{"compound": "MnCrTiO6", "space_group": "P42nm", "method": "r2SCAN+U", "mean Bader charge (Mn) [e]": 2.06, "mean Bader charge (Cr) [e]": 2.11, "mean Bader charge (Ti) [e]": 2.42, "mean Bader charge (O) [e]": -1.10}
{"compound": "Fe3Ni", "space_group": "#139", "method": "DFT-r2SCAN", "permittivity at 633 nm (ε1)": -5.9, "permittivity at 633 nm (ε2)": 20}
{"compound": "C12H8N2O6U", "space_group": "#9", "method": "r2SCAN+rVV10", "volume [Å³/atom]": 10}
{"compound": "La2FeCo3Si4", "space_group": "#115", "method": "DFT-r2SCAN", "log moment slope with log volume": 2.53, "hydrostatic bulk modulus [GPa]": 104}
{"compound": "CaPt4Ge2", "space_group": "#136", "method": "DFT-r2SCAN", "electrons per atom (filled shells, Pt 5d)": 9.1, "band centre from the Fermi level (filled shells, Pt 5d) [eV]": -3.72, "electrons per atom (filled shells, Ge 4s)": 1.5, "band centre from the Fermi level (filled shells, Ge 4s) [eV]": -9.83, "electrons per atom (filled shells, Ge 4p)": 3.0, "band centre from the Fermi level (filled shells, Ge 4p) [eV]": -4.65}
{"compound": "KPbNpCl6", "space_group": "#163", "method": "r2SCAN+U", "energy above hull [meV/atom]": 52, "density [g/cm³]": 3.73}
{"compound": "La4PdSi3", "space_group": "#25", "method": "DFT-r2SCAN", "bulk modulus [GPa]": 64}
{"compound": "MgHfIn", "space_group": "#194", "method": "DFT-r2SCAN", "permittivity at 633 nm (ε1)": 8.2, "permittivity at 633 nm (ε2)": 21}